DFT results

GeBiSbTe4 (R3m, rhombohedral), neutral antimony vacancy defect, 28-site supercell, all Δμ = 0 relative to the elemental phases
functional: LDA
remark: doubtful: it includes the strain energy of another functional's geometry
defect formation energy: 1.96 eV

ZrSiC2 (P3m1), neutral Si vacancy (site 2 of 2), 32-atom cell, from the pure elements
functional: SCAN
remark: doubtful: it includes the strain energy of another functional's geometry
defect formation energy: 5.52 eV